First-principles data

compound; space group; case; theory; substitution energy [eV]
In6GaBi; P4/mmm; silicon substituting for indium (next to 4 Ga and 8 In), 1 out of 24; DFT-PBEsol; 0.79
LiCuGa2Se4; I-42m; silicon substituting for gallium, 1 out of 10; PET-MAD-S 1.6 (machine-learned potential); 1.34